DFT results

We ran hybrid DFT (HSE06) on tungsten-site molybdenum (next to 8 W) in V3W5 (No. 229) (1-in-20 replacement) and found that its density of electronic states g(E) within roughly 0.4 eV on either side of the Fermi level is 0.503 states/eV per atom.

We ran mTASK on Zr4AlFe15Au4 (No. 160) and found that its density of electronic states g(E) within roughly 0.4 eV on either side of the Fermi level is 0.650 states/eV per atom, its spin polarization near the Fermi level is -37.49 % and its maximum site-projected spin moment is 2.805 μB.